Simulation summary

Q: What does r2SCAN+rVV10 give for the reaction O-H* + GeCl4 + MeNH2 → O-GeCl3* + MeNH2·HCl (first ligand exchange) on hydroxylated α-cristobalite SiO$_{2}$(101) (single silanols, 4.9 OH/nm²) (periodic cell with a 1.63 nm² cross section)?
A: The final length of the Ge-O bond formed in the reaction is 1.74 Å.

Task: estimate the r²SCAN result for an additional O atom in a-Ru$_{80}$P$_{20}$ (in one cell, at the highest saddle of the easiest endless path, with nearby atoms Ru 1.95, Ru 2.00, Ru 2.03, Ru 2.06 Å away, without zero-point energy) (remark: not checked against measurements; a most stable site has a host atom moved to another place, and a lower one may have been missed; for H in metallic glasses such barriers are mostly above the measured ones; a learned potential made the glass).
Answer: activation energy for diffusion Q$_{d}$ 1.58 eV

Q: What does HISS give for substitutional Ca on the Hf site paired with interstitial F in m-HfO$_{2}$ (total spin moment of 1 μB in the -2 charge state and 0 μB in the -3 charge state, with a metastable structure in the -3 charge state) (remark: one charge is never the lowest (negative U); the host also self-traps holes; such values missed their lab check)?
A: The photoluminescence linewidth at 0 K for recombination of a valence-band hole with the defect in charge state -3 is 0.57 eV.

Q: What does r²SCAN give for the metal atom (of those within 4 Å) whose 1s level changes most at interstitial H (charge +1) in amorphous In-Ga-Zn oxide (In:Ga:Zn = 4:2:3) (remark: such values missed their lab check, which had only other elements; a learned potential made the glass; some sites aren't minima in HSE06; some sites include a lasting rearrangement of the glass)?
A: The ¹¹⁵In NMR quadrupolar coupling magnitude abs(C_Q), averaged over 10 In sites is 196 MHz, the smallest ¹¹⁵In NMR quadrupolar coupling magnitude C_Q among 10 sites where the atom in question is indium is 40 MHz, the magnitude of the ¹¹⁵In NQCC C_Q, highest of 10 In-occupied sites is 346 MHz, the 1σ variation over 10 In sites in the unsigned ¹¹⁵In NMR quadrupolar coupling C_Q is 84 MHz and the ¹¹⁵In C_Q magnitude (mean of the 6 sites with 5 O neighbors) is 200 MHz.

Task: estimate the PBEsol ΔSCF on r2SCAN+rVV10 geometries result for a C atom (in C4H10AlO; bonded to H, O and 2 C) of the adsorbed product of the step AlMe2(OiPr) → AlMe(OiPr)* + Me* on β-Si$_{3}$N$_{4}$ (0001) surface without adsorbates (θ = 0.67 nm⁻²) (remark: its lab check passed, but had no case like this; the surface is metastable, as it has a lower form; the product may have lower forms).
Answer: E$_{B}$(C 1s) (adsorbate-free surface E$_{vac}$ = 0, calibrated to one experimental line) 292.52 eV

Task: estimate the rev-vdW-DF2//r2SCAN+rVV10 result for the reaction ZrBr* + F* + HBr(g) → ZrBr2* + HF(g) at the added Zr atom (originally bonded to 6 F) on β-ZrF$_{4}$(100) decorated with a single ZrF$_{4}$ unit (lateral cell area of 1.54 nm²) (remark: not checked against measurements).
Answer: ΔE$_{uptake}$ of the ligand 0.38 eV

Q: What does PBEsol ΔSCF on r2SCAN+rVV10 geometries give for a C atom (in a molecule with no bond to the surface; bonded to H, 2 C and Pt; one of 4 alike) of intact adsorbed Pt(MeCp)Me3 on pristine NiAl(110) (θ = 1.08 nm⁻²) (remark: not checked against measurements)?
A: The core-level C 1s binding-energy shift (relative to C bonded to H, 2 C and Pt in gaseous Pt(MeCp)Me3, a mean over 4 such atoms, after adding the adsorbate-free surface's work function) is -0.79 eV.

Q: What does r²SCAN give for Cd diffusion via vacancies in Mo$_{3}$Si in Pm$\bar{3}$n (occupying the Mo lattice site, associated with a missing Mo atom) (remark: this method missed its lab check; an upper bound)?
A: The diffusion activation energy at constant vacancy concentration is 1.97 eV.

Task: estimate the r²SCAN result for a Zn atom (with a share of the trapped electrons; neighbours O at 1.98, 2.02 and 2.10 Å; nearest metal Ga at 2.47 Å; 1.61 Å from the defect) at an O vacancy with one H 3.9 Å away (charge -1; as H on metal; the missing O was bonded to 1 Ga and 3 Zn; the metals nearest to the vacant site are Ga at 1.6 Å, Zn at 1.6 Å, Ga at 2.0 Å, Ga at 3.2 Å and Ga at 3.3 Å) in a-InGaZnO (In:Ga:Zn = 1:3:2) (remark: such values missed their lab check; a learned potential made the glass; it may ionize in a larger cell; metals trap two of the electrons, and in HSE06 such forms are almost never as stable as charge +1).
Answer: ⁶⁷Zn quadrupole coupling constant (C_Q) 25.2 MHz and electric field gradient asymmetry parameter 0.27

Task: estimate the optB88-vdW//rev-vdW-DF2 result for H loss from Si$_{2}$H$_{6}$* to give SiH$_{3}$SiH$_{2}$* and H* on the Si-terminated (112) facet of tetragonal-phase MoSi$_{2}$ already carrying 6.5 Br adatoms per nm² (simulation cell of 1.24 nm² in the surface plane) (remark: the same calculation in rev-vdW-DF2 missed its lab check on clean surfaces' barriers; the surface itself rearranges; the layer rearranges into a higher form than its reference, and a lower one may exist; the layer has a lower arrangement that the search missed).
Answer: activation energy of the reverse reaction from the separately adsorbed products 0.97 eV

Task: estimate the r²SCAN result for H at the coincidence interface of Ru(0001) with N-terminated TiN(111) (most stable site, one solute atom per 1.01 nm², matched at 16:13 surface cells, rotated by 13.9°, TiN strained by 0.3% and 0.3%) (remark: an idealized interface, with no sites tried inside the TiN).
Answer: H solute charge from Bader analysis -0.24 e

Task: estimate the ωB97M-V/SMD//B3LYP-D4 with no outer waters result for aqueous [Rh(C6H5N3)(OH)(H2O)4]²⁺ (octahedral, singlet, ligand bound by 1 ring N, protonated at ring N; ligand, in any protonation state: benzotriazole).
Answer: HOMO energy -9.381 eV, E$_{LUMO}$ (possibly a diffuse state) -0.062 eV, solvation energy ΔE$_{solv}$ in implicit solvent -847.2 kJ mol⁻¹ and dipole moment in the center-of-mass frame 10.01 D

Q: What does r2SCAN on r2SCAN+rVV10 geometries give for a surface Mo atom (bonded to 10 Mo, and to Co of the adsorbate; level with the adsorbate-free surface's top heavy atom; one of 4 alike) beside the adsorbed product of the step CoCp2 → Co(C5H5)* + C5H5* on clean Mo(110) surface (θ = 0.89 nm⁻²) (remark: the product may have lower forms)?
A: The Mo Bader charge (ground state) is 0.12 e, the atoms-in-molecules (AIM) charge on Mo with the core vacancy present and its charge counted is -0.33 e and the peak-to-peak variation of the initial-state molybdenum 3d5/2 shift among like atoms is 0.05 eV.

Q: What does r2SCAN+rVV10 give for Hf(NMe2)4 adsorbed on AlN(10-10), with one OH on each top Al and one H on each top N (coverage 1.08 per nm², intact) (remark: the surface is metastable, as it has a lower form; at best metastable, as a reacted form is lower in r2SCAN+rVV10)?
A: The net atoms-in-molecules (Bader) charge on the adsorbate is 0.04 e and the vacuum level shift upon adsorption is 0.27 eV.

Task: estimate the HSE06 result for Ga on a lattice site paired with interstitial Cr in diamond cubic Si (M$_{tot}$ = 4 μ_B at q = +1, M$_{tot}$ = 5 μ_B at q = 0).
Answer: donor level (+/0) above E$_{v}$ 0.27 eV and donor ionization energy (+/0) 0.87 eV

Task: estimate the RPBE + harmonic transition-state theory on rescaled rev-vdW-DF2 geometries and vibrations result for inward diffusion of F at the Si-terminated ZrSi2(021) surface (axes c < a < b, the most weakly bound atom of an adsorbed layer of 4.9 F atoms/nm² (3 per cell), with the others left on the surface, from its most stable site on the surface to that up to 2.58 Å deep) (remark: not checked against measurements; the saddle leads to a state with another adatom moved).
Answer: log₁₀(k/s⁻¹) at 200 °C -27.9, log₁₀(k/s⁻¹) at 300 °C -20.9 and log₁₀(k/s⁻¹) at 400 °C -16.0

Q: What does ωB97M-V//r2SCAN+rVV10 give for the reaction O-H* + O-SiH2I* → (O)2SiH2* + HI (later ligand exchange; following O-H* + SiH2I2 → O-SiH2I* + HI; the grafted Si is bonded to one O of the surface) on amorphous InGaZnO$_{4}$ surface bearing 6.9 OH groups per nm² (1.16 nm² slab cell) (remark: r2SCAN+rVV10 missed its lab check on barriers; one patch of a glass that a learned potential made; the forward barrier counts from a state in which a bond has already changed; the saddle may be that of another motion)?
A: The reaction barrier starting from an intermediate, E$_{act}$ is 0.55 eV, the barrier for the back reaction out of an intermediate is 1.10 eV and the overall kinetic barrier for reaction and desorption (largest cumulative climb between any state and a later one) is 0.95 eV.

Task: estimate the HSE06 result for an O vacancy near the interface of SiO2 on Si3N4 (model 2) (interface 1, depth 1.3 Å into a-SiO$_{2}$, 2 silicon neighbors) (remark: one site in one model; includes a wider rearrangement of the stack; this method missed its lab check).
Answer: thermodynamic charge-state transition energy (0/-1) measured from the valence band top of amorphous Si$_{3}$N$_{4}$ 3.30 eV, E$_{CBM}$(a-Si$_{3}$N$_{4}$) − ε(0/-1) 1.14 eV, thermodynamic charge-state transition energy (0/-1) measured from the valence band top of amorphous SiO$_{2}$ 6.04 eV, E$_{CBM}$(a-SiO$_{2}$) − ε(0/-1) 1.44 eV, thermodynamic charge-state transition energy (-1/-2) measured from the valence band top of amorphous Si$_{3}$N$_{4}$ 3.78 eV and E$_{CBM}$(a-Si$_{3}$N$_{4}$) − ε(-1/-2) 0.66 eV

Q: What does r²SCAN give for Cl on Te's site next to P on Te's site in ZnTe in F-43m (charge 0, Cs symmetry, local vibrational mode: the highest of 9, mainly a stretch of Zn-P)?
A: The kinetic energy distribution (KED) fraction for the P atom in the defect is 0.79, the kinetic energy distribution (KED) fraction for one zinc atom 2.28 Å from the defect's phosphorus is 0.16, the squared amplitude of the normalised mass-weighted eigenvector on a Zn atom 2.33 Å from the defect P, larger of 2 such values is 0.02, the kinetic energy fraction of the mode localized on the smaller contributor of the 2 Zn neighbors at 2.33 Å from the defect P is 0.02 and the angular deviation from ⟨100⟩ of the motion of the phosphorus atom in the defect is 22 deg.

Q: What does r²SCAN give for an O atom (of a hydroxyl; neighbours Zn at 2.07 Å (which has 4 O), Zn at 2.07 Å (4 O), In at 2.45 Å (4 O); H at 0.971 Å; 0.97 Å from the defect) at interstitial H (charge -1; as a hydroxyl; nearest metals Zn at 2.4 Å, Zn at 2.4 Å, Ga at 2.8 Å, In at 2.9 Å and Ga at 3.0 Å) in amorphous In-Ga-Zn oxide (In:Ga:Zn = 2:1:1) (remark: such values missed their lab check; a learned potential made the glass; it may ionize in a larger cell; metals trap two of the electrons, and in HSE06 such forms are almost never as stable as charge +1)?
A: The NQCC C_Q for ¹⁷O is -5.97 MHz and the electric field gradient asymmetry parameter is 0.85.

Q: What does LAK on r2SCAN geometries give for a Ga atom (bonded to 4 O; to 5 O without the defect; 2.08 Å from the defect) at an O vacancy (charge +2; the missing O was bonded to 1 In and 2 Ga; nearest metals Ga at 2.1 Å, In at 2.1 Å, Ga at 2.2 Å, Ga at 2.6 Å and Ga at 3.4 Å) in amorphous oxide of In and Ga in the atomic ratio 1:2 (remark: such values missed their lab check; a learned potential made the glass)?
A: The ⁷¹Ga QCC (C_Q) is 22.3 MHz.

Task: estimate the PBEsol on r2SCAN+rVV10 geometries result for a zero-bias junction of FE Hf$_{0.5}$Zr$_{0.5}$O$_{2}$(001) (Pca2_1) with Ti-terminated TiN(111) on both sides (8 cation planes thick, ordered alloy, rock-salt TiN strained to fit the film, abrupt single-domain model, polarization counted from cubic fluorite, with Hf in place of all the outermost cations at its top interface) (remark: not checked against measurements).
Answer: shift in the average of the top and bottom electron barriers on switching the polarization from down to up 0.30 eV and energy difference between polarization states (up minus down) 0.20 J/m²

Q: What does optB88-vdW//rev-vdW-DF2 give for the CH$_{3}$NHCH$_{2}$ adsorbate on the Co/Si-terminated CoSi$_{2}$(110) facet (remark: the same calculation in rev-vdW-DF2 missed its lab check)?
A: The reaction energy to form it from the gases CH$_{4}$, NH$_{3}$ and H$_{2}$ is 0.76 eV.

Task: estimate the LAK with a full core hole on r2SCAN geometries result for an O atom (neighbours Zn at 1.97 Å (which has 4 O), Zn at 2.03 Å (4 O), In at 2.11 Å (5 O), In at 2.31 Å (6 O); 2.23 Å from the defect) at an O vacancy (charge +2; the missing O was bonded to 2 In and 2 Zn; nearest metals Zn at 1.7 Å, In at 2.2 Å, In at 2.3 Å, Zn at 2.9 Å and Zn at 3.2 Å) in amorphous oxide of In and Zn in the atomic ratio 1:2 (broadening = 1 eV, energy calibrated to expt. ZnO peak) (remark: such values missed their lab check; a learned potential made the glass).
Answer: leading-edge position of the O K-edge XAS at σ$_{abs}$ = 0.25 Mb 531.74 eV, O K-edge absorption centroid position in the 528–548 eV window 538.25 eV, O K-edge NEXAFS peak position (1st of 4) 534.0 eV, energy position of oxygen K-edge XANES peak 2 of 4 537.8 eV, O K-edge absorption peak energy (3rd of 4 peaks) 543.0 eV and energy position of peak 4 of 4 in the O K-edge X-ray absorption near-edge structure 546.2 eV

Task: estimate the r2SCAN-D4//ωB97X-D3(BJ) result for the gas-phase abstraction Mo(PhMe)2 + OH → Mo(cyclo[C(CH2)CHCHCHCHCH])(PhMe) + H2O (remark: the same calculation in ωB97M-V missed its lab check on transition metals' reaction enthalpies).
Answer: enthalpy change from reactants to products at 298 K -129.2 kJ mol⁻¹

Task: estimate the HSE06 result for N_2O≡B in place of N_2O≡Si• near the interface of Si$_{2}$N$_{2}$O on Si(001) (in the amorphous Si$_{2}$N$_{2}$O, 3.5 Å away from interface 1) (remark: one site in one model).
Answer: net spin moment, q = 0 0.00 μB, nearest-neighbour distance of the B atom (B–O), q = 0 1.376 Å and IAO charge of the B atom, charge state 0 0.51 e

Task: estimate the LAK on r2SCAN geometries result for an O atom (bonded to 3 In and 1 Zn; 3.82 Å from the defect) at an O vacancy with one H 2.8 Å away (charge -1; as H on metal; the missing O was bonded to 3 In; the metals nearest to the vacant site are In at 1.4 Å, Zn at 2.0 Å, Zn at 2.4 Å, In at 2.5 Å and Zn at 3.2 Å) in amorphous oxide of In and Zn in the atomic ratio 2:1 (remark: such values missed their lab check; a learned potential made the glass; the structure isn't a minimum in HSE06; it may ionize in a larger cell; metals trap two of the electrons, and in HSE06 such forms are almost never as stable as charge +1).
Answer: NQCC C_Q for ¹⁷O 1.30 MHz

Q: What does HISS give for an O vacancy near the interface of amorphous HfO2 on amorphous Al2O3 (4.1 Å into the amorphous HfO2 from interface 1, at a site bonded to 3 Hf) (remark: one site in one model; not converged with the cell's size; a lower structure may be missing; the same calculation in HSE06 missed its lab check)?
A: The thermodynamic charge-state transition energy (+2/+1) measured from the valence band top of amorphous HfO$_{2}$ is 3.89 eV.

Task: estimate the r2SCAN ΔSCF on HSE06 geometries result for an Al atom (bonded to 5 O at 1.79 to 1.90 Å; 2.3 Å from the defect's centre; 0.8 Å into the amorphous Al2O3 from the interface) at an O vacancy (charge -1; spin moment 1 μB; at the interface) in a stack of o-Hf$_{0.5}$Zr$_{0.5}$O$_{2}$(100) on a-Al$_{2}$O$_{3}$ (remark: atoms' shifts narrowly missed their lab check; one small model of the interface; the alloy is an ordered stand-in; the mean of any spin-split line; the frozen core made Al's shifts 12% off in test molecules).
Answer: defect-induced shift in the Al 2p binding energy of the same atom -0.29 eV

Q: What does harmonic transition-state theory on RPBE//rev-vdW-DF2 give for AlHCl* → AlCl* + H* on D0₂₃-ZrAl$_{3}$(110), Al-terminated?
A: The log10 of the rate constant of the forward reaction in s⁻¹ at 200 °C is 11.0, the log10 of the rate constant of the forward reaction in s⁻¹ at 300 °C is 11.5, the log10 of the rate constant of the forward reaction in s⁻¹ at 400 °C is 11.8 and the common logarithm of the rate constant of the back reaction in s⁻¹ per site, at 300 °C and unit coverages is 11.8.

Task: estimate the r2SCAN+rVV10//rev-vdW-DF2 result for AlH(CH$_{3}$)$_{2}$ adsorbed on aluminum-terminated RuAl(100) after deposition of 14.9 at./nm² of aluminum (simulation cell of 1.07 nm² in the surface plane) (remark: the same calculation in rev-vdW-DF2 missed its lab check on clean surfaces; the layer is metastable).
Answer: adsorbate binding energy (negative = attractive) -1.72 eV and ΔE$_{ads}$ relative to the clean surface (positive = weaker adsorption) 0.52 eV

Q: What does r²SCAN give for a Ga atom (with a share of the trapped electrons; neighbours O at 1.85, 1.90 and 1.93 Å; nearest metal Ga at 2.53 Å; 3.07 Å from the defect) at an O vacancy holding one H (charge -1; as H on metal; the missing O was bonded to 2 Ga and 1 Zn; nearest metals Ga at 1.8 Å, Ga at 1.9 Å, Ga at 3.1 Å, Ga at 3.1 Å and Zn at 3.3 Å) in amorphous oxide of Ga and Zn in the atomic ratio 2:1 (remark: a learned potential made the glass; metals trap two of the electrons)?
A: The defect-induced increase in the s-electron population of the atom's sphere is 0.08.